Calculations on the reaction MoCl5(g) + Si2Cl6(g) + 11/2 H2(g) → MoSi2(s) + 11 HCl(g) with optB88-vdW//rev-vdW-DF2 (remark: this method missed its lab check, putting depositions too far uphill) yield an electronic reaction energy of 4.56 eV, a reaction free energy with each gas at 1 bar (200 °C) of 2.15 eV, a reaction free energy with each gas at 1 bar (300 °C) of 1.65 eV and a reaction free energy with each gas at 1 bar (400 °C) of 1.16 eV.
With rev-vdW-DF2, we obtain for the reaction 9 Cu(dmap)2(g) + 22 [Al(CH3)2Cl]2(g) → Cu9Al4(s) + 18 Al(dmap)(CH3)2(g) + 22 Al(CH3)Cl2(g) + 30 CH3(g) (dmap: 1-dimethylamino-2-propoxide) (remark: this method missed its lab check, putting depositions too far uphill) an electronic reaction energy of 40.26 eV, a reaction free energy with each gas at 1 bar (200 °C) of 8.34 eV, a reaction free energy with each gas at 1 bar (300 °C) of 2.49 eV and a reaction free energy with each gas at 1 bar (400 °C) of -3.31 eV.
Calculations on the reaction CoH(PF3)4(g) + SiH4(g) → CoSi(s) + 4 PF3(g) + 5/2 H2(g) with RPBE//rev-vdW-DF2 (remark: this method missed its lab check, putting depositions too far uphill) yield an electronic reaction energy of 0.33 eV, a reaction free energy with each gas at 1 bar (200 °C) of -3.09 eV, a reaction free energy with each gas at 1 bar (300 °C) of -3.73 eV and a reaction free energy with each gas at 1 bar (400 °C) of -4.36 eV.
Calculations on the reaction Co(tmeda)Cl2(g) + 2 SiH3N(CH3)2(g) → CoSi2(s) + tmeda(g) + 2 HN(CH3)2(g) + H2(g) + 2 HCl(g) (tmeda: tetramethylethylenediamine) with RPBE//rev-vdW-DF2 (remark: this method missed its lab check, putting depositions too far uphill) yield an electronic reaction energy of -0.64 eV, a reaction free energy with each gas at 1 bar (200 °C) of -2.34 eV, a reaction free energy with each gas at 1 bar (300 °C) of -2.69 eV and a reaction free energy with each gas at 1 bar (400 °C) of -3.03 eV.